Computed values

| formula | symmetry | system | theory | largest local d moment surviving at long times in the paramagnet [μ_B] | largest equal-time local magnetic moment of any d shell [μ_B] | effective mass enhancement |
|---|---|---|---|---|---|---|
| YNbAsO(100) slab | P4/nmm, no. 129 | 3.9 Å thick | PBEsol+DMFT | 0.155 | 1.734 | 1.115 |